Simulation summary

r2SCAN gives a free-standing [2-1-10] NW (diameter 0.87 nm) of palladium silicide (P-62m, #189) (modeled as a periodic Pd18Si9 cell of 27 atoms) (remark: not checked against measurements; partly reconstructed from the ideal cut) an energy ΔE above the bulk crystalline phase (T = 0 K) of 0.691 eV/atom and an excess energy per unit nominal surface area at 0 K of 1.69 J/m^2.

r2SCAN predicts that a free-standing [10-10] NW (diameter 1.03 nm) of Pd2Al3 (P-3m1, #164) (modeled as a periodic Al22Pd16 cell of 38 atoms) (remark: not checked against measurements) has a formation energy per atom relative to the bulk compound at 0 K (chemical potential of excess atoms taken from palladium metal) of 0.636 eV/atom and a surface energy per nominal area at 0 K (excess atoms referenced to Pd metal) of 1.64 J/m^2.

RPBE on rescaled PBEsol geometries gives a freestanding 1.2 nm (111) film of nickel (Fm-3m, #225) (thickness of 6 atomic planes) (remark: not checked against measurements) an energy ΔE above the bulk crystalline phase (T = 0 K) of 0.191 eV/atom and an excess energy per unit nominal surface area at 0 K of 1.68 J/m^2.

RPBE on rescaled r2SCAN geometries predicts that a free-standing 0.63 nm thick (01-12) film of Pt2Al3 (P-3m1) (9 atomic layers) (remark: not checked against measurements) has an energy ΔE above the bulk crystalline phase (T = 0 K) of 0.415 eV/atom and an excess energy per unit nominal surface area at 0 K of 1.29 J/m^2.

r2SCAN predicts that a free-standing 2.04 nm diameter [100] nanowire of Ta (Im-3m) (60 atoms per repeat) (remark: not checked against measurements) has an energy ΔE above the bulk crystalline phase (T = 0 K) of 0.598 eV/atom and an excess energy per unit nominal surface area at 0 K of 2.71 J/m^2.

r2SCAN predicts that a freestanding 0.22 nm (110) film of Os2Al3 (I4/mmm, #139) (1-atomic-layer slab) (remark: not checked against measurements; magnetic here, unlike the bulk, perhaps spuriously) has an energy ΔE above the bulk crystalline phase (T = 0 K) of 1.811 eV/atom and an excess energy per unit nominal surface area at 0 K of 2.33 J/m^2.

r2SCAN predicts that a free-standing 1.09 nm diameter [0001] nanowire of Cu2Al3 (P-3m1) (32 atoms per repeat, as Al19Cu13) (remark: not checked against measurements) has a formation energy per atom relative to the bulk compound at 0 K (chemical potential of excess atoms taken from copper metal) of 0.435 eV/atom and a surface energy per nominal area at 0 K (excess atoms referenced to Cu metal) of 1.31 J/m^2.

PBEsol on rescaled r2SCAN geometries predicts that a freestanding 1.25 nm (101) film of iridium monosilicide (Pnma, #62) (slab of 18 atomic layers cleaved to leave Ir 0.21 Å above the underlying Si plane on each face) (remark: not checked against measurements) has an energy ΔE above the bulk crystalline phase (T = 0 K) of 0.358 eV/atom and an excess energy per unit nominal surface area at 0 K of 2.54 J/m^2.

r2SCAN gives a free-standing 0.43 nm diameter [110] nanowire of Mo3Si (Pm-3n) (7 atoms per repeat, as Mo5Si2) (remark: not checked against measurements; magnetic here, unlike the bulk, perhaps spuriously) a formation energy per atom relative to the bulk compound at 0 K (chemical potential of excess atoms taken from silicon in the diamond structure) of 2.450 eV/atom and an E_excess/A_nominal at 0 K (surplus atoms vs. diamond Si) of 2.92 J/m^2.

r2SCAN gives a free-standing [110] NW (diameter 2.03 nm) of scandium trialuminide (Pm-3m, #221) (modeled as a periodic Al82Sc28 cell of 110 atoms) (remark: not checked against measurements) a formation energy per atom relative to the bulk compound at 0 K (chemical potential of excess atoms taken from scandium metal) of 0.313 eV/atom and a surface energy per nominal area at 0 K (excess atoms referenced to Sc metal) of 1.49 J/m^2.

RPBE on rescaled r2SCAN geometries predicts that a free-standing [100] NW (diameter 0.96 nm) of OsAl (Pm-3m, #221) (modeled as a periodic Al8Os8 cell of 16 atoms) (remark: not checked against measurements; partly reconstructed from the ideal cut) has an energy ΔE above the bulk crystalline phase (T = 0 K) of 0.879 eV/atom and an excess energy per unit nominal surface area at 0 K of 2.44 J/m^2.

RPBE on rescaled r2SCAN geometries predicts that a free-standing [110] NW (diameter 0.62 nm) of Al2Sc (Fd-3m, #227) (modeled as a periodic Al6Sc3 cell of 9 atoms) (remark: not checked against measurements) has an energy ΔE above the bulk crystalline phase (T = 0 K) of 1.053 eV/atom and an excess energy per unit nominal surface area at 0 K of 1.42 J/m^2.